Crystal & Symmetry & System & Functional & Remark & Result \\
\hline
oxygen at the coincidence-lattice interface between the (111) face of Cu and the (0001) face of Ti & - & areal solute density 1/0.66 nm⁻², commensurate 4:3 surface cells, θ = 30°, ε(Ti) = -0.6%, -0.6% & RPBE & the same calculation in r2SCAN missed its lab check; an idealized interface, with no sites tried inside the Ti; the conductor would break within itself first & Rice-Wang change in cleavage work per impurity atom (negative when embrittling), impurity left on the Cu side of the cleaved interface 2.71 eV \\
amorphous In-Ga-Zn oxide (In:Ga:Zn = 2:1:2) & - & Zn atom (neighbours O at 1.84, 1.93, 1.97 and 2.12 Å; nearest metal In at 2.85 Å; 3.42 Å from the defect) at interstitial H (charge +1; as a hydroxyl; nearest metals In at 2.5 Å, In at 2.7 Å, In at 2.8 Å, Zn at 2.8 Å and In at 2.9 Å) & r2SCAN & such values missed their lab check; a learned potential made the glass; includes a lasting rearrangement of the glass; the sign means little, as η is near 1 & ⁶⁷Zn quadrupolar coupling constant C_Q 27.4 MHz; quadrupole asymmetry parameter η 0.94 \\
the reaction CHNH2* → NH2* + CH* on Si-terminated tetragonal MoSi2(112) & - & - & r2SCAN+rVV10//rev-vdW-DF2 & the same calculation in rev-vdW-DF2 missed its lab check; the surface itself rearranges & intrinsic activation energy of the surface step, from the adsorbed reactant 0.58 eV \\
an isolated pair of neutral Nb and Tl atoms & - & lowest electronic state found, relative to the separate atoms & scalar-relativistic Hartree-Fock & not checked against measurements; lacks spin-orbit coupling, which matters here & E_int at R = 1.8 Å 13.65 eV; E_int at R = 2 Å 6.183 eV; E_int at R = 2.2 Å 2.497 eV; E_int at R = 2.4 Å 0.763 eV; E_int at R = 2.6 Å -0.010 eV \\
reaction between adsorbed NH₃ and one fluorine adatom yielding surface-bound NH₂ and HF on the Si-terminated (011) face of IrSi (axes chosen so that b < a < c) & - & - & harmonic transition-state theory on optB88-vdW//rev-vdW-DF2 & the same calculation in rev-vdW-DF2 missed its lab check on barriers; a lower minimum than the products' lies just after the saddle; no saddle was found on the path & lg(k_rev/s⁻¹) at 300 °C, site-normalised, unit coverages 11.8 \\
neutral complex [Co(C₂O₄)(H₂O)₄] in water & - & octahedral, quartet, ligand bound by 2 carboxyl O; ligand, in any protonation state: oxalate & B3LYP-D4/C-PCM with no outer waters & - & bond length r(O-H) at the H bearing the most positive charge 0.971 Å; ZPVE 322.8 kJ mol⁻¹; CN_Co 6 \\
Mo & Im-3m & step along [1-10] on the (110) surface, unreconstructed, one layer high, from the vicinal (5 5 -2) surface with terraces 7.8 Å wide & LDA on rescaled PBEsol geometries & such dipoles came out smaller than the few measured ones & step dipole per period along the edge (positive values lower the work function) 0.401 D \\
aqueous equilibrium [Zn(C6H5O7)(H2O)3]⁻ ⇌ [Zn(C6H5O7)(OH)(H2O)]²⁻ + H2O + H⁺ & - & ligand, in any protonation state: citrate & LC-ωPBE-D3(BJ)/SMD//B3LYP-D4 with no outer waters and a literature proton hydration energy & the same calculation in ωB97M-V/SMD missed its lab check; the method's mean absolute error on like measurements is 4.1 log units & acid ionization constant (pK_a) at 25 °C 10.9 \\